| Crystal | Symmetry | Theory | Result |
|---|---|---|---|
| Ti3Rh5 | Pbam | r2SCAN | unscreened plasma energy of free electrons 3.11 eV; least unscreened plasma energy over polarisations 2.90 eV; lowest plasmon 10.92 eV; sunlight absorbed by an opaque piece 41 %; daylight through a 10 nm film 14 %; width of hyperbolic range 0.00 eV |
| F₅OSSm₃ | Pm | r2SCAN | hole mass (along b) 1.4 m_e; hole mass (at 5° from c) 7.2 m_e; hole mass (at 5° from the normal to the bc plane) 27 m_e |
| LaRuIrP2 | P4/nmm | r2SCAN | mean Bader charge (La) 1.59 e; mean Bader charge (Ru) -0.20 e; mean Bader charge (Ir) -0.70 e; mean Bader charge (P) -0.35 e |
| BaIr₂Si₂ | Fddd | r2SCAN | volume 20 Å³ per atom |
| AgCuF₆Fr₂ | I4/mmm | r2SCAN | electron density of states mass 6.6 m_e; effective density of conduction states at 300 K 4.3e+20 per cm³; distance to the next conduction band of its spin 0.14 eV; hole mass 1.2 m_e; hole density of states mass 2.5 m_e; effective density of valence states at 300 K 1e+20 per cm³ |
| AlCrFe₁₄ | P4/mmm | r2SCAN | field gradient Vzz (Cr) 0.69 ×10²¹ V/m²; field gradient's asymmetry (Cr) 0.00; quadrupole coupling size (Cr) 2.51 MHz; highest NQR line (Cr) 1.25 MHz; field gradient Vzz (Al) 0.20 ×10²¹ V/m²; field gradient's asymmetry (Al) 0.00 |
| C₉H₁₃NO₆S | P2₁ | r²SCAN+rVV10 shifted to the HSE06 gap | refractive index at long wavelengths 1.67; electronic permittivity 2.79; refractive index at 589 nm 1.70; birefringence at long wavelengths 0.191; birefringence at 589 nm 0.216; Abbe number 32 |
| Li3CeBi2S6 | C2/m | r2SCAN | mean electron effective mass 1.40 electron masses |